We ran r²SCAN+rVV10 on initially clean anatase TiO2(101) after substitution of 0.9 O atoms per nm², each by 2 F (1.16 nm² surface cell) (remark: from a provisional projection) and found that its mean ICOHP of the intact back bonds to O before the modification (surface Ti bonded to 1 F of the added atoms) is -3.76 eV and its mean ICOHP of the intact back bonds to O after the modification (surface Ti bonded to 1 F of the added atoms) is -4.34 eV.
When rearranged F-containing amorphous SiO2 after adsorption of 5.5 HF/nm² (1.45 nm² surface cell) is calculated with r²SCAN+rVV10 (remark: a rebuilt layer, which a real surface needn't reach; from a provisional projection; one patch of a glass that a learned potential made), the mean ICOHP of the intact back bonds to O before the modification (surface Si bonded to 1 F of the added atoms) is -9.04 eV and the mean ICOHP of the intact back bonds to O after the modification (surface Si bonded to 1 F of the added atoms) is -9.33 eV.
When the rearranged bare (010) surface of β-Ga2O3 after fluorine replaces 10.2 oxygen atoms per square nanometer in a ratio of 2 F to one O (1.37 nm² surface cell) is calculated with r²SCAN+rVV10 (remark: a rebuilt layer, which a real surface needn't reach; from a provisional projection), the mean ICOHP of the intact back bonds to O before the modification (surface Ga bonded to 4 F of the added atoms) is -4.60 eV and the mean ICOHP of the intact back bonds to O after the modification (surface Ga bonded to 4 F of the added atoms) is -4.90 eV.
When Cl-substituted bixbyite Y2O3(111) (initially bare, 6.2 O nm⁻² replaced, 2 Cl for each) (1.94 nm² surface cell) is calculated with r²SCAN+rVV10 (remark: a rebuilt layer, which a real surface needn't reach; from a provisional projection), the mean ICOHP of the intact back bonds to O before the modification (surface Y bonded to 3 Cl of the added atoms) is -3.85 eV and the mean ICOHP of the intact back bonds to O after the modification (surface Y bonded to 3 Cl of the added atoms) is -3.68 eV.